Simulation summary

hydrolysis of the Ge–O bond in the GeO2 cluster model Ge(OGeH3)(OH)2-OGeH3 by H2O in aqueous solution, +3 explicit H2O, pure H2O, associative by ωB97M-V/SMD//B3LYP-D4 (remark: this method missed its lab check; the change with temperature is unreliable) -> Gibbs energy of activation at 80 °C taken as the largest increase from the reactants or any preceding minimum 77.2 kJ/mol, log10 k (Eyring, per bond, k in s⁻¹, 80 °C, pure water) 1.4, Gibbs energy of activation at 160 °C taken as the largest increase from the reactants or any preceding minimum 93.3 kJ/mol, log10 k (Eyring, per bond, k in s⁻¹, 160 °C, pure water) 1.7
otherwise H-covered Si(001)-2×1, reaction Cl* + H* → HCl(g) (recombinative desorption; both atoms leave one Si atom) with both atoms from the first of two neighbouring top atoms that aren't dimerised (SiH-Cl and SiH-H), 2.36 nm² cell by transition-state theory on rev-vdW-DF2//r2SCAN+rVV10 (remark: r2SCAN+rVV10 missed its lab check on barriers) -> log10 of the rate constant in s⁻¹ at 400 °C -3.8, log10 of the rate constant in s⁻¹ at 600 °C 0.3, log10 of the rate constant in s⁻¹ at 800 °C 2.8, log10 of the rate constant in s⁻¹ at 1000 °C 4.6